| formula | space group | case | functional | remark | result |
|---|---|---|---|---|---|
| 4H-SiC | P63mc | Be on Si's site next to interstitial H, on the quasi-cubic site of Si, net spin 1 μB at charge 0 and 0 μB at charge -1, in a metastable form at charge -1 | DFT-HSE06 | such barriers missed their lab check, and real ones can be far lower | classical e⁻ capture barrier (CCD curve crossing, q_initial = 0) 2.09 eV |
| amorphous In-Ga-Zn oxide (In:Ga:Zn = 2:1:1) | - | O atom (bonded to 2 In, 1 Ga and 1 Zn; 3.11 Å from the defect) at an O vacancy (charge +2; the missing O was bonded to 2 In and 1 Zn; nearest metals In at 2.5 Å, In at 2.5 Å, Zn at 2.6 Å, Ga at 2.7 Å and Ga at 3.4 Å) | LAK on r²SCAN geometries | such values missed their lab check; a learned potential made the glass; the sign means little, as η is near 1 | electric quadrupole coupling constant C_Q of the O-17 nucleus 2.04 MHz |
| the gas-phase ion-pair formation e⁻ + Mo(EtCp)(CO)(NO) → Mo(EtCp)(NO)⁻ + CO⁺ + e⁻ | - | - | PBE0-D3(BJ)//ωB97X-D3(BJ) | not checked against measurements; the double hybrid and the other functionals disagree | 0 K thermochemical threshold energy 14.92 eV |
| low-density amorphous SiO2 network | - | one He atom, at one cell's lowest site, centred 3.08 Å from the nearest atom of the undisturbed glass, closest contact He to O 3.09 Å | r²SCAN on r²SCAN+rVV10 geometries | not checked against measurements; the glass is a bond-switching model | insertion energy (from the gas phase, negative when bound) 0.00 eV |
| the gas-phase dissociative ionization e⁻ + ZrCl4(NCMe) → ZrCl3(NCMe)⁺ + Cl + 2 e⁻ | - | NCMe: acetonitrile | B2GP-PLYP-D3(BJ)//ωB97X-D3(BJ) | not checked against measurements | 0 K thermochemical threshold energy 10.56 eV |
| RhCl(PF3)2 adsorbed on the Rh(111) surface | - | - | rev-vdW-DF2 | this method missed its lab check | adsorbate binding energy (negative = attractive) -3.33 eV; ΔE_f (vs. Rh(s), HCl(g), HF(g), PH3(g), H2(g)) -6.01 eV |
| scandium trialuminide | Pm-3m | tantalum incorporated on the scandium sublattice (Ta(Sc)) | LAK + defect scattering theory | not checked against measurements | Δρ_0/c in the dilute limit 5.60 μΩ cm per at.% |
| Zr5AlSn3 | P63/mcm | r2SCAN structure | HSE06 + Boltzmann transport with a constant relaxation time | the same calculation in r2SCAN missed its lab check on Hall coefficients for a constant mean free path; so anisotropic that a polycrystal's value can lie far from the mean | ordinary low-field Hall coefficient R_H for B ∥ a at 295 K (negative for electrons) -0.907 ×10⁻¹⁰ m³/C; low-field ordinary Hall coefficient R_H at 295 K for B ∥ c 3.24 ×10⁻¹⁰ m³/C; 295 K ordinary Hall coeff. (low field, avg. over directions, − for electrons, + for holes) 0.477 ×10⁻¹⁰ m³/C |